Computed values

Calculations on Sr2ZnTeO6 in C2/m with r2SCAN meta-GGA yield a density ρ of 6.13 g cm⁻³, a formation energy with respect to competing phases of 6 meV atom⁻¹ and an atomisation energy per atom of 4.67 eV/atom.

With r2SCAN meta-GGA, we obtain for HfNb2C2 in C2/c a density ρ of 9.44 g cm⁻³, a formation energy with respect to competing phases of 88 meV atom⁻¹, an atomisation energy per atom of 7.59 eV/atom and a DOS(EF) of 0.45 per eV per atom.

Experiment gives Bi (R-3m) a cohesive energy of 207.1 kJ/mol (sublimation enthalpy at 298 K). Experiment gives Bi (rhombohedral, R-3m) a density of 9.8 g/cm³ (298 K). Calculations on monoclinic Bi in C2/m, monoclinic with r2SCAN+rVV10 yield a density ρ of 10.45 g cm⁻³, a formation energy with respect to competing phases of 67 meV atom⁻¹, an atomisation energy per atom of 2.46 eV/atom and a DOS(EF) of 0.512 per eV per atom.

Calculations on cubic In3AlP4 in P-43m, cubic with r2SCAN+rVV10 yield a density ρ of 4.27 g cm⁻³, a formation energy with respect to competing phases of 9 meV atom⁻¹ and an atomisation energy per atom of 3.67 eV/atom.

Calculations on hexagonal LaZnSn in P6_3/mmc, hexagonal with r2SCAN meta-GGA yield a density ρ of 6.80 g cm⁻³, a formation energy with respect to competing phases of -90 meV atom⁻¹, an atomisation energy per atom of 3.66 eV/atom and a DOS(EF) of 0.15 per eV per atom.

With r2SCAN meta-GGA, we obtain for triclinic Mn5Ge in P-1, triclinic a density ρ of 6.72 g cm⁻³, a formation energy with respect to competing phases of 60 meV atom⁻¹, an atomisation energy per atom of 3.39 eV/atom and a DOS(EF) of 0.65 per eV per atom.

With r2SCAN+rVV10, we obtain for tetragonal Cs4CrSe4 in P4_2/nmc, tetragonal a density ρ of 4.19 g cm⁻³, a formation energy with respect to competing phases of -16 meV atom⁻¹ and an atomisation energy per atom of 3.17 eV/atom.

With r2SCAN meta-GGA, we obtain for NbPt6Ga in P4/mmm a density ρ of 18.05 g cm⁻³, an atomisation energy per atom of 6.02 eV/atom and a DOS(EF) of 0.261 per eV per atom.

Experiment gives SrS (Fm-3m) a density of 3.7 g/cm³ (NaCl type) and a cohesive energy of 213.7 kcal/mol (rock salt). With r2SCAN meta-GGA, we obtain for rock-salt SrS in Fm-3m, cubic a density ρ of 3.60 g cm⁻³, a formation energy with respect to competing phases of -381 meV atom⁻¹ and an atomisation energy per atom of 4.84 eV/atom.

With r2SCAN meta-GGA, we obtain for ZrSnSb in P4/nmm a density ρ of 7.64 g cm⁻³, a formation energy with respect to competing phases of 2 meV atom⁻¹, an atomisation energy per atom of 4.35 eV/atom and a DOS(EF) of 0.37 per eV per atom.

With rev-vdW-DF2, we obtain for rhombohedral Ge3Te4 in R-3m, rhombohedral a density ρ of 6.28 g cm⁻³, a formation energy with respect to competing phases of 29 meV atom⁻¹ and a DOS(EF) of 0.65 per eV per atom.

With r2SCAN meta-GGA, we obtain for monoclinic Cu2HgSiTeS3 in Cm, monoclinic a density ρ of 5.66 g cm⁻³, a formation energy with respect to competing phases of 91 meV atom⁻¹ and an atomisation energy per atom of 3.38 eV/atom.

With r2SCAN meta-GGA, we obtain for cubic Li3HgN in Pm-3m, cubic a density ρ of 5.91 g cm⁻³, a formation energy with respect to competing phases of 63 meV atom⁻¹, an atomisation energy per atom of 2.34 eV/atom and a DOS(EF) of 0.04 per eV per atom.

With r2SCAN meta-GGA, we obtain for monoclinic Ba3RuO6 in P2_1/c, monoclinic a density ρ of 6.05 g cm⁻³, a formation energy with respect to competing phases of 57 meV atom⁻¹ and an atomisation energy per atom of 5.19 eV/atom.

Calculations on tetragonal Fe8Ga in I4/mmm, tetragonal with r2SCAN meta-GGA yield a density ρ of 7.96 g cm⁻³, a formation energy with respect to competing phases of 18 meV atom⁻¹, an atomisation energy per atom of 4.50 eV/atom and a DOS(EF) of 0.54 per eV per atom.

In experiments on Bi2Sn3Se6 (orthorhombic), the density is 6.883 g/cm³ (calculated from X-ray cell). Calculations on rhombohedral Bi2Sn3Se6 in R-3m, rhombohedral with optB86b-vdW yield a density ρ of 6.73 g cm⁻³ and a formation energy with respect to competing phases of 1 meV atom⁻¹.